Computed values

At the ωB97M-V//ωB97X-D3(BJ) level, the protonolysis reaction Ti(CH₃O)₂Cl₂(g) + CH₃OH(g) → Ti(CH₃O)₃Cl(g) + HCl(g) (remark: this method missed its lab check on transition metals' reaction enthalpies) shows a reaction enthalpy at 298 K of 12.9 kJ/mol, a Gibbs energy of reaction at 100 °C and 1 bar of 21.6 kJ/mol, a Gibbs energy of reaction at 200 °C and 1 bar of 24.3 kJ/mol, a Gibbs energy of reaction at 300 °C and 1 bar of 27.1 kJ/mol and a Gibbs energy of reaction at 400 °C and 1 bar of 29.8 kJ/mol.